Formula	Space group	Theory	Result
monoclinic RbIF₄	C2/c	r²SCAN	I quadrupolar coupling constant CQ (absolute value) 3682 MHz; maximum iodine nuclear quadrupole resonance (NQR) frequency 1104 MHz
orthorhombic Ir₂ZrGe	Cmcm	r²SCAN	Ge quadrupolar coupling constant CQ (absolute value) 15.2 MHz; maximum germanium nuclear quadrupole resonance (NQR) frequency 2.48 MHz